Re(0001) on Y2SiO5(001) (X2 oxyorthosilicate structure); r2SCAN+rVV10; film–substrate separation 1.51 Å
Bi(0001) coating on SrSnO3(001); r2SCAN+rVV10; film–substrate separation 2.18 Å
Os(0001) coating on CaF2(111); r2SCAN+rVV10; film–substrate separation 2.24 Å
Fe(110) coating on BaWO4(001); r2SCAN+rVV10; film–substrate separation 1.51 Å
Ag(001) coating on quartz-structured GeO2(0001); r2SCAN+rVV10; film–substrate separation 2.68 Å
RuAl(110) coating on LaOCl(001); r2SCAN+rVV10; film–substrate separation 2.51 Å
Al(111) coating on AlF3(10−10); r2SCAN+rVV10; film–substrate separation 2.78 Å
Zn(0001) coating on rutile-structured TiO2(110); r2SCAN+rVV10; film–substrate separation 2.29 Å
AgMg(110) on Li-ended LiAlO2(101) (γ-LiAlO2 structure); r2SCAN+rVV10; film–substrate separation 1.94 Å
Mo(110) coating on BaWO4(001); r2SCAN+rVV10; film–substrate separation 1.47 Å
Ta(110) coating on SrHfO3(001); r2SCAN+rVV10; film–substrate separation 1.75 Å
Mo(110) coating on ZnTiO3(10−14); r2SCAN+rVV10; film–substrate separation 1.40 Å
Ga(010) on La2SiO5(100) (X1 oxyorthosilicate structure); r2SCAN+rVV10; film–substrate separation 2.35 Å
Rh(111) coating on BaO-terminated BaTiO3(001); r2SCAN+rVV10; film–substrate separation 3.15 Å
Ni(111) coating on ZnO(10−10); r2SCAN+rVV10; film–substrate separation 2.00 Å
Au(111) on MgF2(101) (rutile structure); r2SCAN+rVV10; film–substrate separation 2.63 Å
Ag(001) coating on ZrO2-terminated BaZrO3(001); r2SCAN+rVV10; film–substrate separation 2.58 Å
Mo(110) coating on Ta2O5(111); r2SCAN+rVV10; film–substrate separation 1.45 Å
Au(001) coating on TiC(110); r2SCAN+rVV10; film–substrate separation 1.99 Å
Rh(001) coating on MgO(001); r2SCAN+rVV10; film–substrate separation 2.46 Å
Ta(110) on KCl(110) (rock salt structure); r2SCAN+rVV10; film–substrate separation 1.98 Å
Ru(0001) coating on LiCl(001); r2SCAN+rVV10; film–substrate separation 2.75 Å
Cu(111) coating on Zr-terminated CaZrO3(010); r2SCAN+rVV10; film–substrate separation 2.00 Å
Rh(001) coating on Sc2Si2O7(110); r2SCAN+rVV10; film–substrate separation 1.85 Å